Calculations on MgCoRh₂C (space group P4/mmm, tetragonal) with r2SCAN yield a N(EF) of 0.38 per eV per atom.